| compound | symmetry | system | functional | remark | result |
|---|---|---|---|---|---|
| platinum dialuminide | Fm-3m | fluorite structure, strained along the (110) plane normal with transverse dimensions clamped | DFT-r2SCAN | past the first instability in r2SCAN | effective elastic modulus of the slowest sound wave at tensile strain ε = 18% 14.7 GPa |
| nickel monosilicide | Pnma | MnP-type phase, cell edges b < a < c, uniaxial strain ⊥ (001), laterally clamped | DFT-r2SCAN | the structure may change to another form before the highest stress; past the first instability in r2SCAN | effective elastic modulus of the slowest sound wave at tensile strain ε = 21% -64.8 GPa; effective elastic modulus of the slowest sound wave at tensile strain ε = 30% 21.1 GPa |
| zirconium trialuminide | I4/mmm | D0₂₃ type, tensile loading in the [110] direction under uniaxial stress | DFT-r2SCAN | - | effective elastic modulus of the slowest sound wave at tensile strain ε = 15% 17.0 GPa |
| CdTe | F-43m | in uniaxial strain normal to (100), lateral lattice held | DFT-r2SCAN | past the first instability in r2SCAN | effective elastic modulus of the slowest sound wave at tensile strain ε = 27% 0.3 GPa; effective elastic modulus of the slowest sound wave at tensile strain ε = 30% -4.0 GPa; effective elastic modulus of the slowest sound wave at tensile strain ε = 33% -13.1 GPa; effective elastic modulus of the slowest sound wave at tensile strain ε = 39% -18.5 GPa |